DFT results

* amorphous In-Zn-O with In:Zn = 1:2, O atom (bonded to 2 In and 2 Zn; 3.46 Å from the defect) at an O vacancy (charge 0; the missing O was bonded to 2 In and 2 Zn; nearest metals In at 1.7 Å, Zn at 2.1 Å, Zn at 2.4 Å, In at 2.6 Å and Zn at 3.2 Å): r²SCAN (remark: not checked against measurements; a learned potential made the glass; it may ionize in a larger cell; with the core hole its sign may differ) initial-state chemical shift of the O 1s binding energy from its mean in the defect-free film 0.28 eV, initial-state ΔBE(O 1s) vs. the same atom without the defect 0.14 eV